## third intermediate in the aqueous cleavage of the Si-O bond of SiH(OSiH3)2-OSiH3 (a cluster model of hydrogen silsesquioxane) by HF2⁻, 3 further explicit waters, etchant at 1 mol/L, associative path; at this point: adduct
ωB97M-V/SMD//B3LYP-D4 results
Wiberg bond index of the Si–O bond to the leaving group: 0.36
IAO partial charge of the central Si: 1.66 e
q_IAO(leaving O): -0.89 e
new-bond Si–F Wiberg index: 0.51

## Al (space group Fm-3m), random substitution of aluminum by magnesium, 25.0 for every 100 atomic sites of the perfect crystal
PBEsol results
shortest Mg–Mg distance: 2.88 angstrom
minimum Mg–Al nearest-neighbor distance: 2.84 angstrom
shortest Al–Al distance: 2.78 angstrom

## diffusion of the Si vacancy along the coincidence interface of Si-terminated CoSi2(111) with Ta-terminated WC-type TaN(0001), 7:12 surface unit cells, twist angle 10.9°, in-plane strain in TaN of -2.2% and -2.2%
PBEsol results
remark: the same calculation in r2SCAN missed its lab check; an idealized interface; may depend on the cell's width
point-defect segregation energy from bulk CoSi2 (negative if exothermic): -1.57 eV

## α-quartz GeO2 (space group P3_121), interstitial Cu (Cu_i) diffusion, path: the lowest for long-range travel along one line, charge +2
r²SCAN results
remark: a rival form or path lies close; the supercell may bias an open shell's anisotropy; not checked against measurements
lowest principal value of the elastic dipole difference, saddle point minus orientation-averaged ground state (positive = expansive): -0.6 eV
ΔP2 (ΔP1 ≤ ΔP2 ≤ ΔP3), principal values of the saddle-point elastic dipole minus the orientation-averaged ground-state dipole, positive = expansive: 1.2 eV
largest principal value of the saddle-point elastic dipole tensor relative to the orientationally averaged ground-state dipole tensor (positive for lattice expansion): 1.8 eV

## Al(CH3)I adsorbed on Al/Cu-terminated θ-CuAl2(101)
rev-vdW-DF2 results
net adsorbate charge (Bader partitioning of the electron density): 0.21 e
ΔWF on adsorption, 1.41 nm² per adsorbate: -0.10 eV
ω_max of the adsorbate (harmonic): 3012 1/cm

## ZrB2 (space group P6/mmm), Ga-for-B substitution, chemical potentials bounded by the elemental phases or spontaneous vacancy formation, competing compounds not considered
r²SCAN results
remark: not checked against measurements; may not be converged with the cell's size
heat of solution of bulk gallium at the Zr-rich limit: 1.20 eV
heat of solution of bulk gallium at the B-rich limit: 2.80 eV

## Be+Si co-substituted rocksalt AlN (cation-site fractions: 4.17% Be, 4.17% Si), relaxed lattice parameters and positions (zero stress), one Al44Be2Si2N48 SQS, no configurational averaging
r²SCAN results
remark: the same calculation in r2SCAN+rVV10 missed its lab check
total energy relative to the wurtzite structure: 392.5 meV per formula unit

## Si3N4/Al0.25Ga0.75N structure with polar interfaces, Si atom (bonded to 4 N at 1.66 to 1.87 Å; 1.8 Å from the defect's centre; 2.9 Å into the amorphous Si3N4 from the interface at the N face (000-1) of Al0.25Ga0.75N) at an N vacancy (charge +1; 2.3 Å into the amorphous Si3N4 from the interface at the N face (000-1) of Al0.25Ga0.75N) in a stack
r2SCAN ΔSCF on HSE06 geometries results
remark: atoms' shifts narrowly missed their lab check; one small model of the interface; includes a wider rearrangement of the stack; a bond of the stack has broken; a lower structure may be missing; the frozen core made Si's shifts 12% too large in test molecules
Si 2p BE shift vs. the same atom without the defect: -0.02 eV

## H_i defect in amorphous In-Ga-Zn oxide, cation ratio In:Ga:Zn = 2:3:1, structure 8, 174 atoms per cell
DD-PBE0 + transition-state theory with r2SCAN prefactors results
remark: a learned potential made the glass; the activation energy is too high, to judge by measurements
log10 of the Arrhenius prefactor of the diffusivity in cm²/s for charge +1 between 100 and 400 °C: -1.2

## solid La(C5H4SiMe3)3 (C5H4SiMe3 has SMILES C[Si](C)(C)c1cc[cH-]c1), molecular crystal, space group Pbca, 8 formula units per primitive cell
rev-vdW-DF2 results
mean distance between bonded lanthanum and carbon atoms: 2.829 angstrom
smallest intermolecular C–H separation: 2.70 angstrom
smallest intermolecular H–H separation: 2.22 angstrom
smallest intermolecular C–C separation: 3.46 angstrom

## a-SiO2 terminated by OH at an areal density of 4.1 nm⁻², band of the symmetric N-C stretch of CH3 bonded to N (one mode per cell) at the reacting site after the step O-H* + SiMe3(NMe2) → O-SiMe2(NMe2)* + CH4, slab model with a cell area of 1.5 nm²
PBEsol results
remark: one small patch, and a learned potential made the glass; the product may have lower forms
average length of the stretching bonds: 1.473 angstrom

## am-In2O3, H atom (neighbours In at 1.96 Å (which has 5 O), In at 2.00 Å (5 O); nearest O at 2.66 and 2.67 Å) at an O vacancy holding two H (charge +2; as one H on metal and a hydroxyl; the missing O was bonded to 4 In; nearest metals In at 2.1 Å, In at 2.1 Å, In at 2.4 Å, In at 2.6 Å and In at 3.5 Å)
LAK on r2SCAN geometries results
remark: such values missed their lab check, which had only other elements; a learned potential made the glass
NQCC C_Q for ²H: 0.032 MHz
asymmetry parameter of the nuclear quadrupole interaction: 0.86

## tetragonal (P42/nmc) HfO2 with N on 3.12% of the anion sites and H on 3.12% of the anion sites, stress-free, Hf32O60N2H2 cell
r2SCAN+rVV10 results
remark: this method missed its lab check
energy relative to the polar o-phase (Pca2_1): 70.8 meV per formula unit

## antipolar orthorhombic (Pbca) ZrO2 with La on 6.25% of the cation sites and compensating vacancies on 1.56% of the O sites, clamped to the polar phase's (001) plane at +3% biaxial strain, in its own lowest orientation, one quasi-random Zr30La2O63 cell
LDA results
remark: not checked against measurements
relative energy with respect to the ferroelectric Pca2_1 film: -23.8 meV per formula unit

## Cl/WC(0001) (W-terminated, clean), single adatom
transition-state theory on RPBE with r2SCAN+rVV10's prefactor results
remark: the same calculation in r2SCAN+rVV10 missed its lab check on barriers
site-to-site jump frequency per path along the easiest direction at 25 °C: 3500 s⁻¹
site-to-site jump frequency per path along the easiest direction at 100 °C: 260000 s⁻¹
site-to-site jump frequency per path along the easiest direction at 250 °C: 3.6e+07 s⁻¹
site-to-site jump frequency per path along the easiest direction at 400 °C: 5.4e+08 s⁻¹

## amorphous multicomponent oxide with In, Ga and Zn cations in a mole ratio of 3:2:1, In atom (bonded to 5 O; to 6 O without the defect; 2.54 Å from the defect) at an O vacancy with one H 2.4 Å away (charge -1; as H on metal; the missing O was bonded to 1 In, 1 Ga and 2 Zn; the metals nearest to the vacant site are In at 1.7 Å, In at 1.9 Å, Ga at 2.5 Å, In at 2.5 Å and In at 3.4 Å)
LAK on r2SCAN geometries results
remark: such values missed their lab check, which had only other elements; a learned potential made the glass; it may ionize in a larger cell; metals trap two of the electrons, and in HSE06 such forms are almost never as stable as charge +1
C_Q (e²qQ/h) of ¹¹⁵In: 291 MHz

## Si(001) with an overlayer of HfO2, Hf atom (bonded to 5 O at 1.99 to 2.08 Å and 1 Cl at 2.73 Å; bonded to the added Cl; 2.5 Å into the amorphous HfO2 from the interface) at a Si dangling bond (backed by three Si) with added Cl (charge 0; at the interface) in a stack
r2SCAN ΔSCF on HSE06 geometries results
remark: atoms' shifts narrowly missed their lab check; one small model of the interface; without the defect, a final state kept from drawing electrons into an empty level; the frozen core made Hf's shifts 21% too large in test molecules
Hf 4f BE shift vs. the same atom without the defect: -0.22 eV

## one added water molecule (whole or as two hydroxyls) in amorphous Ga2O3, at a site beside a void where it rests at charge 0 as two hydroxyls, with O bonded to Ga at 1.82 Å, Ga at 2.08 Å, and O bonded to Ga at 1.88 Å, Ga at 1.98 Å, Fermi level at the conduction band minimum, against water vapour
r²SCAN results
remark: a learned potential made the glass; not checked against measurements, and a related check on crystals missed; without dispersion; one site in one model
formation energy in charge state 0: -1.58 eV

## MgZn3Se4 (space group P-43m), Sn-for-Zn substitution, ordered alloy
G₀W₀@r2SCAN + r2SCAN relaxation energies results
remark: the host's gap may be too narrow; not converged with the cell's size; not checked against measurements
(+2/+1) thermodynamic transition level above the valence band edge: 1.45 eV
(+1/0) thermodynamic transition level above the valence band edge: 1.74 eV

## GaAs(110) (initially clean) + 2.2 HBr(ads) per nm², removal of one surface atom as GaBr(g), in-plane supercell area: 1.35 nm2
rev-vdW-DF2//r2SCAN+rVV10 results
remark: not checked against measurements; an upper bound
lowest-energy removal cost among the sites examined, any ligands taken off the surface: 2.19 eV

## Au(111) (clean surface), ordered monolayer of the phosphonic acid C12H24F3O3P (R-PO(OH)2 → RPO3H* + ½ H2, R = 12,12,12-trifluorododecyl), molecules packed at 3.43 per nm², 1 to a cell
rev-vdW-DF2 results
remark: without the herringbone reconstruction
gauche defect count of the molecular tails: 0 per cell
avg. no. of bonds to substrate: 2 per molecule
average O–Au bond length (molecule–surface): 2.29 angstrom

## gas-phase dissociation NbCl5(NCMe)⁺ → NbCl4(NCMe)⁺ + Cl, NCMe: acetonitrile
ωB97M-V//ωB97X-D3(BJ) results
remark: not checked against measurements
0 K dissociation energy: 0.58 eV

## Ge(110), with one H on each top Ge atom, etch step (*Ge)GeH3 → *GeH + GeH2(g) (GeH2 leaving; once the site has reacted with 2 H2), 1.36 nm² cell
r2SCAN+rVV10 results
remark: this method missed its lab check on desorption; may include the relief of strain in an etched pit
ΔE_rxn (to separated products): 1.67 eV

## [Au(C2H3N3)2(H2O)2]3+ cation in aqueous media, square planar, singlet, ligand bound by 2 ring N, protonated at ring N ×2; ligand, in any protonation state: 1,2,4-triazole
B3LYP-D4/C-PCM with no outer waters results
maximum harmonic vibrational wavenumber: 3704 1/cm